DFT results

an intermediate of the gas-phase ligand exchange ReF6 + BCl3 → ReClF5 + BCl2F, doublet, with both the old and the new bonds by ωB97X-D3(BJ) -> Re-F bond length (bond that breaks during the reaction) 2.17 angstrom, Re-F MBO (bond broken on reaction) 0.36, B-Cl bond length (bond that breaks during the reaction) 1.98 angstrom, B-Cl MBO (bond broken on reaction) 0.75, Re–Cl distance (bond formed in the reaction) 2.46 angstrom, Mayer bond order of the Re–Cl bond formed in the reaction 0.69